Simulation summary

Q: What does B3LYP-D4/C-PCM with no outer waters give for [Hg(C2H5NO2)(OH)]⁺ in aqueous solution (distorted T-shaped, singlet, ligand bound by 1 amine N and 1 carboxyl O, protonated at carboxyl O; ligand, in any protonation state: glycinate)?
A: The bond length from Hg to the ligand's amine N is 2.109 Å, the bond length from Hg to the ligand's carboxyl O is 2.794 Å and the bond length from Hg to hydroxide is 1.994 Å.